GaAlS3 (Pnma)
functional: LDA
electron effective mass: 0.49 m₀

Fr₄HgAsP (No. 11)
functional: r²SCAN
electron effective mass: 0.24 m₀

Mg₂Ge₂PSb₃ (No. 5)
functional: GGA-PBEsol
electron effective mass: 0.07 m₀

SrMg₂Sb₂O₈ (No. 147)
functional: GGA-PBEsol
electron effective mass: 0.46 m₀

SrBi₂HfS₅O (No. 1)
functional: r²SCAN
electron effective mass: 1.30 m₀

cesium nickel bromide (Cs₂NiBr₅) (No. 107)
functional: r2SCAN+rVV10
electron effective mass: 2.19 m₀

hafnium zirconium tin sulfide (Hf₂ZrSn₂S₁₀) (No. 8), two-dimensional crystal, 2 layers
functional: r2SCAN+D3(BJ)
electron effective mass: 0.51 m₀

RbPtO6I (P312)
functional: GGA-PBEsol
remark: doubtful
electron effective mass: 1.18 m₀

Mg₂Zn₄Se₂S₃Te (No. 8)
functional: r²SCAN
electron effective mass: 0.19 m₀

AsSe₂ (No. 5)
functional: r2SCAN+D3(BJ)
electron effective mass: 1.11 m₀

ScSbS₃ (No. 11), two-dimensional crystal, 2 layers
functional: LDA
electron effective mass: 0.59 m₀

Ag4Hg2SeSI4 (Cm)
functional: HSE
electron effective mass: 0.26 m₀

lead fluoride (PbF₃) (No. 139)
functional: vdW-DF
electron effective mass: 0.49 m₀

InSbO3 (R3m)
functional: LDA
electron effective mass: 0.43 m₀

TlO3Cl (R3m)
functional: rVV10
electron effective mass: 0.63 m₀

barium vanadium fluoride (BaV₂F₆) (No. 162)
functional: r²SCAN
remark: not the ground state
electron effective mass: 0.55 m₀

SrBiSe₂F (No. 129)
functional: rVV10
electron effective mass: 0.15 m₀

CuSO₄ (No. 11)
functional: HSE06+D3(BJ)
remark: not the ground state
electron effective mass: 3.31 m₀

SbSeO (No. 5), two-dimensional crystal, 2 layers
functional: rVV10
electron effective mass: 0.53 m₀

Rb2H2Te (C2/c)
functional: GGA-PBEsol
electron effective mass: 0.89 m₀

Ca₄H₂F₂Br₃Cl (No. 42)
functional: HSE06+D3(BJ)
electron effective mass: 0.53 m₀

gold tin arsenide (AuSnAs) (No. 5)
functional: LAK
remark: doubtful: the gap is so narrow that the bands may be inverted
electron effective mass: 0.20 m₀

barium magnesium sulfide (BaMgS₂) (No. 62)
functional: HSE
electron effective mass: 0.49 m₀

CuSiAsS (No. 160)
functional: r2SCAN+SOC
electron effective mass: 0.25 m₀

barium strontium oxide (Ba₃SrO₄) (No. 65)
functional: LDA
remark: doubtful
electron effective mass: 0.49 m₀

Ba₂CN₂Br₂ (No. 12)
functional: GGA-PBEsol
electron effective mass: 0.42 m₀

indium rhodium fluoride (InRhF₆) (No. 12)
functional: r2SCAN+D3(BJ)
remark: doubtful
electron effective mass: 2.04 m₀

gold indium telluride (AuInTe₂) (No. 49)
functional: r2SCAN+rVV10
electron effective mass: 0.24 m₀

NaCaClBr₂ (No. 63)
functional: r²SCAN
remark: doubtful
electron effective mass: 0.37 m₀

rubidium bismuth sulfide (Rb₃BiS₄) (No. 217)
functional: WC
electron effective mass: 0.63 m₀

In3GaSe4 (Cm), sheet, 2 layers
functional: r2SCAN+D3(BJ)
electron effective mass: 0.17 m₀

AlIn3Ga6P10 (P1)
functional: optB88-vdW
electron effective mass: 0.09 m₀